Computed values

Crystal, Symmetry, Case, Method, Remark, Result, observed
huntite-type LaFe3B4O12, -, "biaxial ε_∥ = +0.75%, (0001) plane", rSCAN, not the ground state; doubtful, m_h* (harmonic average over directions) 2.486 m_0, -
LaYGa2O6, No. 155, at a pressure of 5 GPa, DFT (PBE), doubtful, m_h* (harmonic average over directions) 1.661 m_0, -
In2Ga2P3As, R3m, -1.5% uniaxial strain along [0001], DFT (PBEsol), doubtful: the gap is so narrow that the bands may be inverted, m_h* (harmonic average over directions) 0.118 m_0, -
NaMnAs, No. 129, "biaxial ε_∥ = +1.2%, (110) plane", DFT (PBEsol), doubtful: the gap is so narrow that the bands may be inverted, m_h* (harmonic average over directions) 0.365 m_0, -
bronze-phase TiO2, -, "under uniaxial strain of +3.6% in the [010] direction, other dimensions fixed", DFT (PBE), -, m_h* (harmonic average over directions) 3.405 m_0; strain-induced change in total energy 13.35 meV atom⁻¹; axial stress under uniaxial loading (tensile positive) 9.678 GPa, "unstrained TiO2 (anatase, I41/amd): hole mass 0.8 m_e"
SnSi5C6, P3m1, -, LAK, -, m_h* (harmonic average over directions) 0.631 m_0, -
ordered Cd0.5Zn0.5Te, No. 156, "biaxial ε_∥ = +1%, (0001) plane", DFT (PBE), -, m_h* (harmonic average over directions) 0.169 m_0; strain-induced change in total energy 1.197 meV atom⁻¹; mean in-plane stress σ_∥ (positive = tensile) 0.707 GPa, -
TaMo2ReS8, No. 25, "(010) plane strained biaxially by +2%, remaining dimensions unchanged", DFT-LDA, -, m_h* (harmonic average over directions) 0.642 m_0, -